crystal & symmetry & case & method & remark & result & experiment \\
\hline
CsRbSb2O6 & Fm-3m & Sr substituting for Rb, 1 in 4 & PBEsol & - & density of states within about 0.4 eV of the Fermi level 0.054 states/eV per atom & - \\
YCo$_{2}$Ni$_{2}$B & C222 & - & TPSS & doubtful & density of states within about 0.4 eV of the Fermi level 0.921 states/eV per atom; spin polarisation near the Fermi level -34.16 %; largest spin moment on one atom 0.562 μB & - \\
Si$_{9}$C & R3m & N dopant on a C site, 1 in 4 & GFN1-xTB (tight binding) & - & density of states within about 0.4 eV of the Fermi level 0.122 states/eV per atom & - \\
NbWS$_{4}$ & P$\bar{6}$m2 & P dopant on a S site (next to 3 W), 1 in 16 & PBE+D3(BJ) & doubtful & density of states within about 0.4 eV of the Fermi level 0.467 states/eV per atom & - \\
TiPt$_{3}$Si$_{4}$ & Pm & Zn dopant on a Si site (site 2 of 4), 1 in 16 & r2SCAN+SOC & - & density of states within about 0.4 eV of the Fermi level 0.425 states/eV per atom & - \\
SrCuP & P63/mmc & neutral Cu vacancy, 24-atom cell & PBEsol & - & density of states within about 0.4 eV of the Fermi level 0.183 states/eV per atom & - \\
VCoSb & F-43m & - & PBEsol & doubtful & density of states within about 0.4 eV of the Fermi level 1.012 states/eV per atom; spin polarisation near the Fermi level 82.48 % & - \\
TaNbP$_{2}$ & Pmm2 & Bi dopant on a Ta site, 1 in 8 & PBE & - & density of states within about 0.4 eV of the Fermi level 0.347 states/eV per atom & - \\
NbMoSe$_{4}$ & Pmma & Fe dopant on a Nb site, 25% Fe & PBEsol & - & density of states within about 0.4 eV of the Fermi level 0.442 states/eV per atom; spin polarisation near the Fermi level 13.06 %; net spin moment of the cell 0.654 μB; largest spin moment on one atom 0.931 μB & - \\
HfZr$_{2}$TiTe$_{8}$ & P2/m & - & r2SCAN+rVV10 & doubtful: the average over energy may be far from the value at the Fermi level itself, and can even change the other way & density of states within about 0.4 eV of the Fermi level 0.293 states/eV per atom & - \\
1T-titanium(IV) selenide & - & neutral interstitial H atom, 27-atom cell & PBE+D3(BJ) & - & density of states within about 0.4 eV of the Fermi level 0.349 states/eV per atom & - \\
ThRh3 & Pm-3m & neutral Th interstitial, 32-atom cell & LDA+SOC & - & density of states within about 0.4 eV of the Fermi level 0.977 states/eV per atom & - \\
cubic zirconium(IV) carbide & - & Ta dopant on a Zr site, 12.5% Ta & PBEsol & - & density of states within about 0.4 eV of the Fermi level 0.182 states/eV per atom & - \\
C54-titanium disilicide & - & - & WC+SOC & - & density of states within about 0.4 eV of the Fermi level 0.351 states/eV per atom & - \\
WMoGeSi$_{3}$ & P4mm & neutral W-on-Mo antisite defect, 24-atom cell & WC & - & density of states within about 0.4 eV of the Fermi level 0.159 states/eV per atom & - \\
Mn3GaN & Pm-3m & - & PBEsol & - & density of states within about 0.4 eV of the Fermi level 0.774 states/eV per atom; spin polarisation near the Fermi level -16.34 %; largest spin moment on one atom 0.958 μB & Mn3GaN (cubic, Pm-3m): ordered moment 2.34 μB (for Mn, 4.2 K) \\
W$_{4}$TaMo$_{3}$ & Pm & - & PBEsol & - & density of states within about 0.4 eV of the Fermi level 0.536 states/eV per atom; energy of mixing from WMo and WTa in the Ama2 structure -24.44 meV/atom & - \\
TiAl (titanium monoaluminide) & Pmmm & Cd dopant on an Al site (next to 7 Al and 5 Ti), 1 in 12 & PBEsol & - & density of states within about 0.4 eV of the Fermi level 0.970 states/eV per atom & - \\
HfZrS$_{3}$Te & P3m1 & - & PBE+D3(BJ) & doubtful & density of states within about 0.4 eV of the Fermi level 0.205 states/eV per atom & - \\
ScBSe$_{3}$ & I$\bar{4}$m2 & Co dopant on a B site, under -1.5% of biaxial strain in the (001) plane (on the ordered crystal's own axes), 1 in 5 & LDA & doubtful: the average over energy may be far from the value at the Fermi level itself, and can even change the other way & density of states within about 0.4 eV of the Fermi level 0.361 states/eV per atom & - \\
TaNbC$_{2}$ & P$\bar{6}$m2 & neutral vacant Nb site, 32-atom cell & LDA & doubtful & density of states within about 0.4 eV of the Fermi level 0.358 states/eV per atom & - \\
SnSiGe$_{2}$ & R3m & neutral interstitial F atom, 32-atom cell & LDA & - & density of states within about 0.4 eV of the Fermi level 0.101 states/eV per atom & - \\
HfNbN2 & P-3m1 & W substituting for Nb, 1 in 8 & LDA & - & density of states within about 0.4 eV of the Fermi level 0.259 states/eV per atom & - \\
AgCuIn4 & I422 & - & LDA & - & density of states within about 0.4 eV of the Fermi level 0.351 states/eV per atom & - \\